Calculated properties

compound	symmetry	case	theory	remark	result
TiMoSe4	-	As substituting for Se (next to 1 Mo and 2 Ti) in a sheet, 4.17% As	LDA	-	density of states within about 0.4 eV of the Fermi level 0.632 states/eV per atom
HfV2O7	Pa-3	Ir substituting for V, 1 in 8	GAM	doubtful	theoretical widest gap near the Fermi level 0.950 eV
WPt	Amm2	Co substituting for Pt (next to 4 Pt and 8 W), 1 in 18	HSE06	-	substitution energy 1.8 eV
(010) Pd₈AuSn₂ surface	#71	10.8 Å thick layer	MVS	-	work function 4.7 eV